Calculated properties

Within PW6B95-D3(BJ)//ωB97X-D3(BJ), the gas-phase ligand-exchange reaction Ir(acac)(1,5-cod) + BCl3 → Ir(1,5-cod)Cl + BCl2OC(CH3)(CHC(CH3)(O)) (acac: acetylacetonate, cod: 1,5-cyclooctadiene) (remark: not checked against measurements) is found to have a reaction enthalpy at 298 K of -32.3 kJ/mol.

Within CCSD(T)//ωB97X-D3(BJ), the gas-phase protolysis Ti(OH)3F + H2O → Ti(OH)4 + HF (remark: the same calculation in ωB97M-V missed its lab check on transition metals' reaction enthalpies) is found to have a reaction enthalpy at 298 K of 46.8 kJ/mol.

the gas-phase reaction of Al(CH3CH(CH3)O)(CH3)I with HI to form Al(CH3CH(CH3)O)I2 and CH4 was studied in r²SCAN-D4//ωB97X-D3(BJ), where its reaction enthalpy at 298 K equals -134.2 kJ/mol.

Within PBE0-D3(BJ)//ωB97X-D3(BJ), the gas-phase insertion CrO2Cl2 + SiF2 → CrO2(SiClF2)Cl (remark: the same calculation in ωB97M-V missed its lab check on transition metals' reaction enthalpies; a species has a lower, rearranged form) is found to have a reaction enthalpy at 298 K of -182.6 kJ/mol.

the gas-phase formation of Ge(CH2CH3)4 and ZnH(C2H5) from GeH(CH2CH3)3 and Zn(C2H5)2 via ligand exchange was studied in PBE0-D3(BJ)//ωB97X-D3(BJ) (remark: not checked against measurements), where its reaction enthalpy at 298 K equals -16.0 kJ/mol.

the homogeneous gas-phase protolytic reaction between Al(CH3)2Cl and PH3 producing Al(CH3)2(PH2) and HCl was studied in CCSD(T)//ωB97X-D3(BJ), where its reaction enthalpy at 298 K equals 123.1 kJ/mol.

Within r²SCAN-D4//ωB97X-D3(BJ), the gas-phase protolysis Al(CH3)2Cl + CH3CH2OH → Al(CH3CH2O)(CH3)Cl + CH4 is found to have a reaction enthalpy at 298 K of -144.5 kJ/mol.

the vapour-phase ligand metathesis SiHCl3 + Si(CH3)3(N(CH3)2) → SiCl3N(CH3)2 + SiH(CH3)3 was studied in CCSD(T)//ωB97X-D3(BJ) (remark: not checked against measurements), where its reaction enthalpy at 298 K equals -19.0 kJ/mol.

the gas-phase formation of TiH4 and AlH2F from TiH3F and AlH3 via ligand exchange was studied in PW6B95-D3(BJ)//ωB97X-D3(BJ) (remark: not checked against measurements), where its reaction enthalpy at 298 K equals 57.7 kJ/mol.

Within PW6B95-D3(BJ)//ωB97X-D3(BJ), the gas-phase abstraction B(CH3)3 + Br → B(CH2)(CH3)2 + HBr is found to have a reaction enthalpy at 298 K of 37.0 kJ/mol.

the gas-phase formation of MoHI3 and SiI(CH3)3 from MoI4 and SiH(CH3)3 via ligand exchange was studied in r²SCAN-D4//ωB97X-D3(BJ) (remark: not checked against measurements), where its reaction enthalpy at 298 K equals 34.2 kJ/mol.

the gas-phase ligand exchange TaH2I3 + AlH3 → TaH3I2 + AlH2I was studied in ωB97M-V//ωB97X-D3(BJ) (remark: not checked against measurements), where its reaction enthalpy at 298 K equals -6.9 kJ/mol, its Gibbs energy of reaction at 100 °C and 1 bar equals -20.7 kJ/mol, its Gibbs energy of reaction at 200 °C and 1 bar equals -25.0 kJ/mol, its Gibbs energy of reaction at 300 °C and 1 bar equals -29.5 kJ/mol and its Gibbs energy of reaction at 400 °C and 1 bar equals -34.0 kJ/mol.

the homogeneous gas-phase protolytic reaction between TaF5 and CH3CH2OH producing Ta(CH3CH2O)F4 and HF was studied in ωB97M-V//ωB97X-D3(BJ) (remark: this method missed its lab check on transition metals' reaction enthalpies), where its reaction enthalpy at 298 K equals 5.2 kJ/mol, its Gibbs energy of reaction at 100 °C and 1 bar equals 7.9 kJ/mol, its Gibbs energy of reaction at 200 °C and 1 bar equals 9.6 kJ/mol, its Gibbs energy of reaction at 300 °C and 1 bar equals 11.3 kJ/mol and its Gibbs energy of reaction at 400 °C and 1 bar equals 13.0 kJ/mol.

Within ωB97M-V//ωB97X-D3(BJ), the gas-phase formation of Sn(C2H5)2 and Zn(C2H5)Cl from Sn(C2H5)Cl and Zn(C2H5)2 via ligand exchange (remark: not checked against measurements) is found to have a reaction enthalpy at 298 K of -2.8 kJ/mol, a Gibbs energy of reaction at 100 °C and 1 bar of 3.4 kJ/mol, a Gibbs energy of reaction at 200 °C and 1 bar of 5.1 kJ/mol, a Gibbs energy of reaction at 300 °C and 1 bar of 6.8 kJ/mol and a Gibbs energy of reaction at 400 °C and 1 bar of 8.5 kJ/mol.

Within CCSD(T)//ωB97X-D3(BJ), the homogeneous gas-phase protolytic reaction between MoCl4F and HF producing MoCl3F2 and HCl (remark: the same calculation in ωB97M-V missed its lab check on transition metals' reaction enthalpies) is found to have a reaction enthalpy at 298 K of -1.0 kJ/mol.

Within PW6B95-D3(BJ)//ωB97X-D3(BJ), the insertion reaction CuI + SiCl2 → Cu(SiCl2I) in the gas phase (remark: the same calculation in ωB97M-V missed its lab check on transition metals' reaction enthalpies) is found to have a reaction enthalpy at 298 K of -125.0 kJ/mol.

Within PW6B95-D3(BJ)//ωB97X-D3(BJ), the gas-phase oxidative addition Mo(EtCp)2 + SiH4 → MoH(EtCp)2(SiH3) (remark: the same calculation in ωB97M-V missed its lab check on transition metals' reaction enthalpies) is found to have a reaction enthalpy at 298 K of -151.8 kJ/mol.

the gas-phase oxidative addition MoCp(CO)(NO) + HBr → MoHCpBr(CO)(NO) was studied in ωB97M-V//ωB97X-D3(BJ) (ωB97X-V for some structures) (remark: this method missed its lab check on transition metals' reaction enthalpies; the path may end in a higher isomer of the product), where its reaction enthalpy at 298 K equals -180.4 kJ/mol, its Gibbs energy of reaction at 100 °C and 1 bar equals -123.6 kJ/mol, its Gibbs energy of reaction at 200 °C and 1 bar equals -108.0 kJ/mol, its Gibbs energy of reaction at 300 °C and 1 bar equals -92.4 kJ/mol and its Gibbs energy of reaction at 400 °C and 1 bar equals -76.8 kJ/mol.

Within PW6B95-D3(BJ)//ωB97X-D3(BJ), the gas-phase protolysis SiH(N(CH3)2)3 + N2H4 → Si(N(CH3)2)3(NHNH2) + H2 is found to have a reaction enthalpy at 298 K of -60.1 kJ/mol.

Within PBE0-D3(BJ)//ωB97X-D3(BJ), the abstraction reaction Cl + Rh(Me-amd)(CO)2 → HCl + Rh(CH3NC(CH2)NCH3)(CO)2 (gas phase) (Me-amd: N,N'-dimethylacetamidinate) (remark: the same calculation in ωB97M-V missed its lab check on transition metals' reaction enthalpies) is found to have a reaction enthalpy at 298 K of -35.3 kJ/mol.

Within ωB97M-V//ωB97X-D3(BJ), Ni(CO)3 + Cl2 → NiCl2(CO)3 (gas phase, oxidative addition) (remark: this method missed its lab check on transition metals' reaction enthalpies) is found to have a reaction enthalpy at 298 K of -195.6 kJ/mol, a Gibbs energy of reaction at 100 °C and 1 bar of -157.6 kJ/mol, a Gibbs energy of reaction at 200 °C and 1 bar of -146.5 kJ/mol, a Gibbs energy of reaction at 300 °C and 1 bar of -135.5 kJ/mol and a Gibbs energy of reaction at 400 °C and 1 bar of -124.5 kJ/mol.

Within PBE0-D3(BJ)//ωB97X-D3(BJ), the gas-phase protolysis W((CH3)3CN)2(N(CH3)2)2 + HI → W((CH3)3CN)2(N(CH3)2)I + HN(CH3)2 (remark: the same calculation in ωB97M-V missed its lab check on transition metals' reaction enthalpies) is found to have a reaction enthalpy at 298 K of -76.3 kJ/mol.

the gas-phase ligand exchange MoH2(EtCp)2 + Al(CH3)3 → MoH(EtCp)2(CH3) + AlH(CH3)2 was studied in ωB97M-V//ωB97X-D3(BJ) (remark: not checked against measurements), where its reaction enthalpy at 298 K equals 82.4 kJ/mol, its Gibbs energy of reaction at 100 °C and 1 bar equals 86.0 kJ/mol, its Gibbs energy of reaction at 200 °C and 1 bar equals 86.6 kJ/mol, its Gibbs energy of reaction at 300 °C and 1 bar equals 87.1 kJ/mol and its Gibbs energy of reaction at 400 °C and 1 bar equals 87.6 kJ/mol.

Within CCSD(T)//ωB97X-D3(BJ), the gas-phase formation of SiH2ClN(CH3)2 and SiH(CH3)3 from SiH3N(CH3)2 and SiCl(CH3)3 via ligand exchange (remark: not checked against measurements) is found to have a reaction enthalpy at 298 K of -0.2 kJ/mol.